At the GW (G₀W₀@PBE) level, ClI2K3 (P-3m1) (under biaxial strain of +2.4% in the (11-20) plane) shows a theoretical Eg^dir of 5.881 eV.

According to PET-OMAD-S (machine-learned potential), PbSe5Sn4 (I4/mmm) has a volume of 26.7 A^3/atom.

At the r²SCAN level, CdS2Se2Zn3 (R3m) (under biaxial strain of +1.2% in the (11-20) plane) shows a lowest optical-branch frequency at the BZ center (negative for an imaginary mode) of 38.73 cm⁻¹, an average high-frequency dielectric constant of 5.979 and a polarization-averaged long-wavelength refractive index of 2.445.

At the MACE-MPA-0 (machine-learned potential) level, C3Ge3Si2 (Pm) shows a volume of 13.9 A^3/atom.